[r2SCAN+rVV10] iodosyl sulfate (C2/c, No. 15): net magnetic moment μ = 0.00 μB/atom
[r2SCAN+U] FeCr2O7 (C2): net magnetic moment μ = 0.00 μB/atom
[HSE06 hybrid DFT] Ho₄MgS₇ (Cm, No. 8) (remark: 4f moments left out): net magnetic moment μ = 0.00 μB/atom
[r2SCAN meta-GGA] KCu₃Te₂ (C2/m, No. 12): net magnetic moment μ = 0.00 μB/atom
[r2SCAN meta-GGA] YFe₄Al₈ (I4/mmm, No. 139): net magnetic moment μ = 0.54 μB/atom
[r2SCAN meta-GGA] PuV2O7 (Cmc21): calculated direct band gap = 1.29 eV
[HSE06 hybrid DFT] rubidium hydroxide (Amm2, No. 38): calculated band gap = 5.09 eV
[DFT (PBE)] ZrVW8 (P4/n): net magnetic moment μ = 0.00 μB/atom
[r2SCAN meta-GGA] MgCuGa (Cmcm, No. 63): theoretical density = 5.69 g/cm³, cohesion energy = 3.03 eV atom⁻¹, density of states at the Fermi level = 0.23 per eV per atom
[HSE06 hybrid DFT] LiLuTe₂ (P3̄m1, No. 164): calculated band gap = 1.71 eV
[r2SCAN+U] Pb₂MnF₆ (C2/m, No. 12): theoretical density = 7.20 g/cm³, E_compound − E_competing phases = 36 meV atom⁻¹; vs lab value: Pb2MnF6 (tetragonal, P42/nbc): density 7.19 g/cm³ (powder, X-ray density)
[r2SCAN+U] Cs₄Fe₃I₅O₂₄ (P2/m, No. 10): modulus of rigidity (G) = 61 GPa, Young's modulus E = 150 GPa
[r2SCAN meta-GGA] ordered Hf₀.₅Zr₀.₅FeH₃ (Amm2, No. 38): net magnetic moment μ = 0.00 μB/atom
[r2SCAN+rVV10] MgSO₄·4H₂O (P1, No. 1): net magnetic moment μ = 0.00 μB/atom
[r2SCAN meta-GGA] TaWC (P2₁2₁2, No. 18), no spin: atomic volume = 13.0 A^3/atom
[r2SCAN meta-GGA] GdGaAl (P6̄m2, No. 187) (remark: metallic, and in good metals electrons carry most of the heat): Debye sound velocity = 3.14 km s⁻¹, fastest elastic wave speed in any crystal direction = 5.26 km s⁻¹, slowest speed of sound in any crystal direction = 2.26 km s⁻¹, polycrystalline acoustic impedance = 30.4 MRayl, κ_min (Cahill, 300 K) = 0.69 W/m·K
[r2SCANh] Na₂CrMoS₄ (P3m1, No. 156): calculated direct band gap = 1.67 eV, theoretical density = 3.64 g/cm³
[r2SCAN+U] FeVMoO₇ (P2₁/c, No. 14): theoretical density = 2.73 g/cm³, E_compound − E_competing phases = 42 meV atom⁻¹
[HSE06 hybrid DFT] rubidium tetrafluoroaurate(III) (I4/mcm, No. 140): calculated band gap = 4.86 eV
[r2SCAN+U] chromic chloride (P6₃/mcm, No. 193): max. atomic moment = 2.70 μ_B, magnetization = 0.00 T, min(E_non-FM) − E_FM = -45 meV per magnetic atom; vs lab value: CrCl3 (BiI3 type, R-3): saturation magnetisation 0.39 T; CrCl3 (hexagonal): ordered moment 2.7 μB (for Cr, neutron diffraction)
[r2SCAN meta-GGA] EuCuBeSi2 (I-4m2): atomic volume = 15.9 A^3/atom
[r2SCAN+U] ZnNiMnO₄ (Imma, No. 74): atomic volume = 10.2 A^3/atom
[DFT (PBE)] KHf₄S₈ (F4̄3m, No. 216): atomic volume = 25.1 A^3/atom
[HSEsol] ordered Y₂GeBr₀.₅Cl₁.₅ (Pmm2, No. 25): formation energy from the elements = -1.77 eV atom⁻¹